{"formula": "Ru(cymene)(chd) adsorbed on Ru(0001) precovered with 10.1 H per nm²", "case": "1.59 nm² cell, chd: 1,3-cyclohexadiene, cymene: p-cymene", "xc": "rev-vdW-DF2", "remark": "the search may have missed a lower arrangement of the layer", "shortest C–Ru bond length between adsorbate and surface [angstrom]": 2.32, "shortest H–Ru bond length between adsorbate and surface [angstrom]": 1.93, "length of the longest Ru-C bond within the adsorbed species [angstrom]": 2.31, "largest C-C bond length inside the adsorbate [angstrom]": 1.54, "C–H bond length in the adsorbate [angstrom]": 1.15}